First-principles data

At the r²SCAN-L level, LiCd3Ti4Al4Ga4 (Fmm2) (remark: doubtful: it includes the strain energy of another functional's geometry) shows a ΔH_mix relative to CdTiAlGa (Pmm2) and LiTiAlGa (Pmm2) of 1.719 meV atom⁻¹.
At the r²SCAN-L level, LiCdTi2Al2Ga2 (Fmm2) (remark: doubtful: it includes the strain energy of another functional's geometry) shows a ΔH_mix relative to CdTiAlGa (Pmm2) and LiTiAlGa (Pmm2) of 3.672 meV atom⁻¹.